| formula | symmetry | system | measured | method | remark | γ_surf [J/m2] |
|---|---|---|---|---|---|---|
| CaP4 | P21/c | (010) surface, 10.3 Å film | - | DFT (LDA) | doubtful: it includes the strain energy of another functional's geometry | 0.93 |
| Fe8Sn | I4/mmm | (101) surface, 12.9 Å film | - | PET-OMat-S (machine-learned potential) | - | 2.01 |
| orthorhombic TiMo3 | Cmmm, #65 | (100) slab, film thickness 9.4 Å | - | DFT (PBEsol) | - | 3.30 |
| monoclinic Y4AlCl5 | C2/m, #12 | (010) slab, film thickness 7.5 Å | - | DFT (r2SCAN) | - | 0.69 |
| tetragonal WCo2Ni | I4/mmm, #139 | (100) slab, film thickness 9.0 Å | - | hybrid DFT (HSE06) | doubtful: it includes the strain energy of another functional's geometry | 3.48 |
| monoclinic HfTi4MoN6 | C2/m, #12 | (100) slab, film thickness 9.1 Å | - | PET-OMat-S (machine-learned potential) | - | 2.33 |
| monoclinic RuBiAs | P2_1/c, #14 | (010) slab, film thickness 6.4 Å | - | SevenNet-0 (machine-learned potential) | - | 0.74 |
| hexagonal MgScGa | P-62m, #189 | (10-10) slab, film thickness 18.1 Å | - | DFT (r2SCAN) | - | 1.47 |
| cubic Al | P4_132, #213 | (001) slab, film thickness 5.2 Å | Al (fcc, Fm-3m): mean surface energy 1.14 J/m² | CHGNet 0.3.0 (machine-learned potential) | - | 0.53 |
| hexagonal InSn | P-6m2, #187 | (11-20) slab, film thickness 19.4 Å | - | DFT (r2SCAN) | doubtful: it includes the strain energy of another functional's geometry | 0.42 |
| monoclinic CuI2Br | P2_1/m, #11 | (001) slab, film thickness 10.3 Å | - | PBEsol+D3 | doubtful: it includes the strain energy of another functional's geometry | 0.34 |
| monoclinic In5GaAs2Sb4 | C2, #5 | (100) slab, film thickness 13.4 Å | - | r2SCAN+D3(BJ)-ATM | - | 0.54 |
| SrBiO2Br | P21/m | (010) surface, 8.5 Å film | - | MACE-MPA-0 (machine-learned potential) | - | 0.45 |
| orthorhombic CaBiO2I | Cmcm, #63 | (110) slab, film thickness 5.2 Å | - | DFT (r2SCAN) | - | 0.61 |
| rhombohedral Mg4PdZn2 | R-3m, #166 | (0001) slab, film thickness 21.6 Å | - | DFT (LDA) | doubtful: it includes the strain energy of another functional's geometry | 0.84 |
| MnP-type FeAs | Pnma, #62 | (001) slab, film thickness 11.8 Å | - | hybrid DFT (HSE06) | not the ground state; doubtful: it includes the strain energy of another functional's geometry | 0.43 |